First-principles data

We ran r²SCAN+rVV10 on Ag$_{3}$TcCl$_{7}$ [Cm, no. 8] and found that its antiferromagnetic transition temperature is 37 K, its mean-field estimate of the ordering temperature is 51 K, its Weiss temperature is -52 K, its energy width of the spin-wave spectrum is 9.2 meV and its largest spin-wave velocity is 5.5 km/s.

We ran r²SCAN shifted to the HSE06 gap on Ca$_{2}$Cd$_{3}$O$_{5}$ [C2/m, no. 12] and found that its calculated absorption onset energy minus bandgap is 0.92 eV, its absorption threshold for vertical transitions at α = 10 μm⁻¹ is 3.70 eV, its coefficient of direct absorption for 589 nm light is 0.00 per μm and its ideal solar cell efficiency for a 0.5 μm thick absorber with direct absorption only is 2.1 %.

We ran r²SCAN+rVV10 on RbY$_{5}$Se$_{8}$ [C2/m, no. 12] and found that its m$_{e}$* (DOS) is 0.89 mₑ, its conduction-band effective DOS at 300 K is 2.1e+19 per cm³, its energy distance from the lowest conduction band to the next is 0.32 eV, its m$_{h}$ is 1.2 mₑ, its effective hole mass for density of states calculations is 2.0 mₑ and its effective density of states in the valence band at 300 K is 7.2e+19 per cm³.

When ZrPd7 [I4/mmm] is calculated with DFT (r2SCAN), the ε$_{1}$ at 633 nm is -4.2 and the ε$_{2}$ at 633 nm is 33.

When ScTi3S6 [P-1] is calculated with DFT (r2SCAN), the formation energy is -1.75 eV per atom.

We ran DFT (r2SCAN) on Ta4RuRh5 [P-1] and found that its mean ε2 over 800–2500 nm (interband only, no Drude term) is 43.

When WMn3Pt12 [P4/mmm] is calculated with DFT (r2SCAN), the average Bader charge of W is 1.45 e, the average Bader charge of Mn is 1.12 e and the average Bader charge of Pt is -0.40 e.

We ran r²SCAN+rVV10 on Cs₂Li₂US₄ [#12] and found that its cell volume per atom is 25.9 Å³/atom.